1. a-SiO2 with a surface OH coverage of 4.1 per nm², reaction O-H* + Hf(OiPr)4 → O-Hf(OiPr)3* + iPrOH (Hf(OiPr)4 = tetraisopropoxohafnium) at a full inhibitor layer of bis(dimethylamino)dimethylsilane (bound by SiMe2(NMe2)2 + H* → SiC4H12N* + C2H7N; 2.1 per nm²), less one molecule per cell,, 1.45 nm² supercell: HSE06-D3(BJ)//r²SCAN+rVV10 (remark: not checked against measurements; an unconfirmed saddle; one patch of a glass that a learned potential made; the reference layer relaxed to a lower form; the slab has a lower form) transition-state energy relative to the separated reactants -1.01 eV, ΔE‡ shift of the TS level by the inhibitor (inhibited − uninhibited, best site on each) 0.33 eV